Computed values

- O-vacancy defect near the interface of an amorphous Al2O3 film on amorphous SiO2, 3.1 Å into the amorphous SiO2 from interface 1, at a site bonded to 2 Si: HSE06 hybrid DFT (remark: one site in one model; includes a wider rearrangement of the stack; this method missed its lab check) thermodynamic transition level ε(+2/0) relative to the valence band maximum of amorphous Al2O3 1.94 eV, trap depth below the conduction band of amorphous Al2O3, +2/0 transition 3.49 eV, thermodynamic transition level ε(+2/0) relative to the valence band maximum of amorphous SiO2 2.46 eV, trap depth below the conduction band of amorphous SiO2, +2/0 transition 5.01 eV
- O-vacancy defect near the interface of an amorphous Al2O3 film on amorphous InGaZnO4, 0.2 Å into the amorphous InGaZnO4 from interface 1, at a site bonded to 1 Al + 1 Ga + 1 Zn: HSE06 hybrid DFT (remark: one site in one model; one charge is only metastable; the glass itself may hold the carrier; a lower structure may be missing; this method missed its lab check) thermodynamic transition level ε(+2/0) relative to the valence band maximum of amorphous Al2O3 2.32 eV, trap depth below the conduction band of amorphous Al2O3, +2/0 transition 3.12 eV
- an O vacancy near the interface of amorphous HfO2 on amorphous Al2O3, 5.2 Å into the amorphous HfO2 from interface 2, at a site bonded to 4 Hf: HSE06 hybrid DFT (remark: one site in one model; the glass itself may hold the carrier; this method missed its lab check) thermodynamic transition level ε(-1/-2) relative to the valence band maximum of amorphous Al2O3 4.92 eV, trap depth below the conduction band of amorphous Al2O3, -1/-2 transition 0.52 eV